Simulation summary

Within DD-r2SCAN, the point defect W_Hf in monoclinic HfO2 (spin state with total moment 0 μB for defect charge +2 and 1 μB for defect charge +1) (remark: the host also self-traps holes; such barriers missed their lab check, and real ones can be far lower) is found to have a classical thermal barrier for hole capture from the 1D configuration-coordinate model, starting charge state +1 of 1.48 eV and a Marcus hole-capture barrier, q = +1 of 1.22 eV.